[r²SCAN with HSE06's shift] HfO0.938N0.708 glass (remark: a learned potential made the glass): calculated Tauc bandgap Eg = 3.36 eV, index of refraction (n) for 633 nm light = 2.417